Computed values

With optB88-vdW//rev-vdW-DF2, we obtain for the surface reaction SiH2I2* → SiH2I* + I* on silicon-terminated tetragonal WSi2(112) precovered with 4.0 N(CH3)2/nm² (1.24 nm² surface supercell) (remark: the same calculation in rev-vdW-DF2 missed its lab check on clean surfaces' barriers; the barrier may be too high, as the path starts above the reactants' lowest state; the saddle has no imaginary mode on a rigid slab; the layer rearranges into a higher form than its reference, and a lower one may exist; it binds differently on the clean surface) an energy of the transition state less that on the clean surface, both relative to the gas of 0.80 eV. With rev-vdW-DF2, we obtain for the reaction CH3CH2I* → CH3CHI* + H* on Mo(110) precovered with 8.9 Cl per nm² (1.12 nm² cell) (remark: this method missed its lab check on clean surfaces' barriers; the layer rearranges into a higher form than its reference, and a lower one may exist; the clean surface's value is doubtful; it binds differently on the clean surface) an energy of the transition state less that on the clean surface, both relative to the gas of 2.63 eV. With optB88-vdW//rev-vdW-DF2, we obtain for the reaction Rh(C2H4)2(Cp)* + O* → Rh(C2H4)2* + cyclo[CH(O)CHCHCHCH]* on Rh(111) precovered with 5.1 O per nm² (1.57 nm² surface supercell) (remark: the same calculation in rev-vdW-DF2 missed its lab check on clean surfaces' barriers; only an estimate, as no saddle converged; the clean surface's cell may differ in width; the clean surface's value is doubtful; it binds differently on the clean surface) an energy of the transition state less that on the clean surface, both relative to the gas of 1.08 eV. Calculations on the reaction Ru(PhEt)(chd)* + O* → Ru(cyclo[C(CH2CH2)CHCHCHCHCH])(chd)* + OH* on Ru(10-15) precovered with 5.9 O per nm² (1.69 nm² cell, PhEt: ethylbenzene, chd: 1,3-cyclohexadiene) with RPBE//rev-vdW-DF2 (remark: the barrier may be far too high, as the path may not begin at the reactant's lowest pose; the layer rearranges into a higher form than its reference, and a lower one may exist; the search may have missed a lower arrangement of the layer; the clean surface was searched harder than the layer; the clean surface's cell may differ in width) yield an energy of the transition state less that on the clean surface, both relative to the gas of 4.02 eV. With r2SCAN+rVV10//rev-vdW-DF2, we obtain for the reaction Co(CH3CH(CH2)NC(CH3)NCH(CH3)CH3)* → Co* + CH3CH(CH2)NC(CH3)NCH(CH3)CH3* on Co/Si-terminated CoSi(100) precovered with 15.4 Si per nm² (1.56 nm² surface supercell) (remark: the same calculation in rev-vdW-DF2 missed its lab check on clean surfaces' barriers; the surface itself rearranges; the layer is metastable; the slab's lower magnetic state isn't used; it binds differently on the clean surface; the clean surface's cell may differ in width) an energy of the transition state less that on the clean surface, both relative to the gas of -0.84 eV. With RPBE//rev-vdW-DF2, we obtain for the surface reaction CH3OH* → CH3* + OH* on the (211) facet of Ir precovered with 1.6 acac nm⁻² (1.82 nm² cell, acac: acetylacetonate) (remark: the layer has a lower arrangement that the search missed; the barrier may be too high, as the path starts above the reactants' lowest state; the search may have missed a lower arrangement of the layer; the clean surface's cell may differ in width) an energy of the transition state less that on the clean surface, both relative to the gas of 0.04 eV. With r2SCAN+rVV10//rev-vdW-DF2, we obtain for the surface reaction SiHCl3* → SiHCl2* + Cl* on silicon-terminated NiSi2(111) precovered with 1.7 PF3/nm² (1.15 nm² surface supercell) (remark: the same calculation in rev-vdW-DF2 missed its lab check on clean surfaces' barriers; DFT didn't follow the whole path; it binds differently on the clean surface) an energy of the transition state less that on the clean surface, both relative to the gas of -0.09 eV. Calculations on the reaction SiH4* + F* → SiH3* + HF* on Ru/Si-terminated CsCl-type RuSi(110) precovered with 12.3 F per nm² (0.97 nm² cell) with optB88-vdW//rev-vdW-DF2 (remark: the same calculation in rev-vdW-DF2 missed its lab check on clean surfaces' barriers; the layer has a lower arrangement that the search missed; the surface itself rearranges; the layer rearranges into a lower form than its reference; may include a further rebuilding of the surface; it binds differently on the clean surface) yield an energy of the transition state less that on the clean surface, both relative to the gas of 1.99 eV. Calculations on the reaction SiH2Cl2* → SiH2Cl* + Cl* on Si-terminated C54-TiSi2(111) precovered with 5.9 I per nm² (1.36 nm² cell) with r2SCAN+rVV10//rev-vdW-DF2 (remark: the same calculation in rev-vdW-DF2 missed its lab check on clean surfaces' barriers; the layer has a lower arrangement that the search missed; the surface itself rearranges; counts from the reactant's rearranged layer; the saddle is mainly another motion than the bond's breaking; it binds differently on the clean surface; the clean surface's value is doubtful) yield an energy of the transition state less that on the clean surface, both relative to the gas of 1.24 eV.